Calculated properties

Calculations on an O atom (bonded to 2 In, 1 Ga and 1 Zn; 2.93 Å from the defect) at an O vacancy holding two H (charge 0; as two H on metals; the missing O was bonded to 2 In and 1 Zn; nearest metals In at 2.0 Å, In at 2.4 Å, Zn at 3.2 Å, Ga at 3.3 Å and Ga at 3.6 Å) in InGaZnO₄ in the amorphous state with r²SCAN (remark: not checked against measurements; a learned potential made the glass; with the core hole its sign may differ) yield an O 1s BE shift (initial state only) vs. mean O BE of the defect-free film of 0.40 eV and an initial-state oxygen 1s core-electron binding energy minus that of the same atom without the defect of 0.24 eV.